DFT results

At the PET-MAD-S 1.6 (machine-learned potential) level, HfMgZn$_{4}$ in Pmma, orthorhombic (+1.5% biaxial strain in (001), no Poisson relaxation) shows an energy relative to the unstrained cell of 4.554 meV/atom and a mean in-plane stress, positive in tension of 2.940 GPa.
At the SevenNet-0 (machine-learned potential) level, Co$_{3}$Fe$_{2}$Ni in Cm, monoclinic (biaxially strained by +2.25% in the (100) plane) shows an energy relative to the unstrained cell of 5.245 meV/atom and a mean in-plane stress, positive in tension of 3.438 GPa.
At the MACE-MPA-0 (machine-learned potential) level, Al$_{2}$Ru in I4/mmm, tetragonal (biaxially strained by +1% in the (001) plane) shows an energy relative to the unstrained cell of 2.667 meV/atom and a mean in-plane stress, positive in tension of 3.038 GPa.
At the Stillinger-Weber (force field) level, cubic zinc telluride (biaxially strained by +1.2% in the (001) plane) shows an energy relative to the unstrained cell of 1.776 meV/atom and a mean in-plane stress, positive in tension of 0.843 GPa.
According to DFT-PBEsol, a sheet of WMoS4 (+3% uniaxial strain in its plane, at right angles to a shortest lattice vector) has an energy relative to the unstrained cell of 10.31 meV/atom and a uniaxial stress, positive in tension of 3.863 N/m.
According to r2SCAN+rVV10, cubic perovskite cesium calcium chloride (biaxially strained by -3% in the (110) plane) has an energy relative to the unstrained cell of 10.53 meV/atom and a mean in-plane stress, positive in tension of -1.914 GPa.
At the SevenNet-0 (machine-learned potential) level, HfTiO4 in I41md (+2.25% biaxial strain in the (001) plane, other dimensions held) shows an energy relative to the unstrained cell of 13.74 meV/atom and a mean in-plane stress, positive in tension of 7.795 GPa.
At the EAM (force field) level, AgCo in P$\bar{6}$m2, hexagonal (biaxially strained by -3% in the (11$\bar{2}$0) plane) shows an energy relative to the unstrained cell of 14.55 meV/atom and a mean in-plane stress, positive in tension of -5.082 GPa.
According to GFN1-xTB (tight binding), Ge$_{4}$Si in Imma, orthorhombic (biaxially strained by -1% in the (010) plane) has an energy relative to the unstrained cell of 2.044 meV/atom and a mean in-plane stress, positive in tension of -1.341 GPa.
According to DFT (LDA), Cs$_{4}$O$_{6}$TeW in P3, trigonal (+4.5% shear, axes [1$\bar{1}$00] and [11$\bar{2}$0]) has an energy relative to the unstrained cell of 1.581 meV/atom and a shear stress of 0.450 GPa.
At the DFT-PBE level, alpha-quartz silica in P3$_{2}$21, trigonal (+2.4% biaxial strain in (0001), no Poisson relaxation) shows an energy relative to the unstrained cell of 2.921 meV/atom and a mean in-plane stress, positive in tension of 1.765 GPa.
According to PET-OMat-S (machine-learned potential), titanium dioxide (TiO$_{2}$) in P6$_{2}$22, hexagonal (biaxially strained by +1% in the (10$\bar{1}$0) plane) has an energy relative to the unstrained cell of 0.987 meV/atom and a mean in-plane stress, positive in tension of 0.824 GPa.
According to rigid-ion Morse (force field), GeO$_{4}$Si in I4$_{1}$md, tetragonal (ε_[001] = +2.25%, uniaxial) has an energy relative to the unstrained cell of 5.806 meV/atom and a uniaxial stress, positive in tension of 8.979 GPa.
According to rigid-ion Morse (force field), BST50 (BaSrTi$_{2}$O$_{6}$) in P4mm, tetragonal (biaxially strained by +0.8% in the (001) plane) (remark: doubtful) has an energy relative to the unstrained cell of 1.108 meV/atom and a mean in-plane stress, positive in tension of 1.770 GPa.
According to PET-OMat-S (machine-learned potential), B20 manganese monosilicide in P2$_{1}$3, cubic (ε_[110] = +2%, uniaxial) has an energy relative to the unstrained cell of 4.126 meV/atom and a uniaxial stress, positive in tension of 5.645 GPa.
At the PET-OMat-S (machine-learned potential) level, Al$_{5}$Co$_{3}$ in Pm, monoclinic (biaxially strained by +1% in the (001) plane) shows an energy relative to the unstrained cell of 2.245 meV/atom and a mean in-plane stress, positive in tension of 2.704 GPa.
At the PET-OMAD-S+D3(BJ) (machine-learned potential) level, tantalum(V) nitride (Ta$_{3}$N$_{5}$) in Imm2, orthorhombic (biaxially strained by -1.5% in the (001) plane) shows an energy relative to the unstrained cell of 8.413 meV/atom and a mean in-plane stress, positive in tension of -8.314 GPa.
At the DFT-r2SCAN level, VCoSi in F-43m (+3% biaxial strain in the (001) plane) shows an energy relative to the unstrained cell of 26.82 meV/atom and a mean in-plane stress, positive in tension of 10.62 GPa.
At the DFT-PBEsol level, cubic perovskite lanthanum aluminate (biaxially strained by +0.75% in the (001) plane) shows an energy relative to the unstrained cell of 1.432 meV/atom and a mean in-plane stress, positive in tension of 2.868 GPa.
At the revPBE level, hexagonal lanthanum oxide in P$\bar{3}$m1, trigonal (biaxially strained by -1.5% in the (0001) plane) shows an energy relative to the unstrained cell of 5.238 meV/atom and a mean in-plane stress, positive in tension of -3.356 GPa.
According to SevenNet-0+D3(BJ) (machine-learned potential), SnSiO4 in Cmmm (+1.5% biaxial strain in the (001) plane) has an energy relative to the unstrained cell of 5.620 meV/atom and a mean in-plane stress, positive in tension of 5.854 GPa.
According to PET-MAD-S 1.6 (machine-learned potential), 4H-silicon carbide (biaxially strained by +1.6% in the (0001) plane) has an energy relative to the unstrained cell of 8.870 meV/atom and a mean in-plane stress, positive in tension of 8.353 GPa.
According to DFT-PBEsol, GeO$_{6}$Si$_{2}$ in C222, orthorhombic (under uniaxial strain of -2.25% in the [001] direction, other dimensions fixed) has an energy relative to the unstrained cell of 4.048 meV/atom and a uniaxial stress, positive in tension of -3.790 GPa.
At the DFT-r2SCAN level, Mg2Zn2SeTe3 in Fmm2 (-1.5% uniaxial strain along [100], other dimensions held) shows an energy relative to the unstrained cell of 1.644 meV/atom and a uniaxial stress, positive in tension of -1.166 GPa.
At the PET-MAD-S 1.6 (machine-learned potential) level, AlBN2 in P3m1 (-2% biaxial strain in the (0001) plane) shows an energy relative to the unstrained cell of 12.76 meV/atom and a mean in-plane stress, positive in tension of -12.98 GPa.
At the r2SCAN+D3(BJ)-ATM level, K$_{3}$O$_{8}$Ta in I$\bar{4}$2m, tetragonal (biaxially strained by +0.75% in the (001) plane) shows an energy relative to the unstrained cell of 0.557 meV/atom and a mean in-plane stress, positive in tension of 0.812 GPa.
At the CHGNet 0.3.0 (machine-learned potential) level, CsRbPtI6 in F-43m (-0.8% biaxial strain in the (111) plane) shows an energy relative to the unstrained cell of 0.197 meV/atom and a mean in-plane stress, positive in tension of -0.106 GPa.
According to DFT (LDA), Pb2Sn4S3Se3 in Pm (-1.5% uniaxial strain along [001]) has an energy relative to the unstrained cell of 0.945 meV/atom and a uniaxial stress, positive in tension of -0.836 GPa.
According to PBEsol+D3, trigonal Te in P3121 (+3% biaxial strain in the (0001) plane, other dimensions held) has an energy relative to the unstrained cell of 13.43 meV/atom and a mean in-plane stress, positive in tension of 2.110 GPa.
At the DFT-PBE level, Ga2AlSb3 in P3m1 (-1.6% biaxial strain in the (0001) plane) shows an energy relative to the unstrained cell of 5.819 meV/atom and a mean in-plane stress, positive in tension of -1.921 GPa.
According to GFN1-xTB (tight binding), Ni$_{3}$PtSi$_{4}$ in Pm, monoclinic (-1.5% biaxial strain in (001), no Poisson relaxation) (remark: doubtful: it relaxed to a cell whose proportions differ from the given one's by over 8%) has an energy relative to the unstrained cell of 4.489 meV/atom and a mean in-plane stress, positive in tension of -3.580 GPa.
At the SevenNet-l3i5 (machine-learned potential) level, dihafnium nitride (Hf$_{2}$N) in P4$_{2}$/mnm, tetragonal (biaxially strained by +1.2% in the (001) plane) shows an energy relative to the unstrained cell of 3.824 meV/atom and a mean in-plane stress, positive in tension of 3.264 GPa.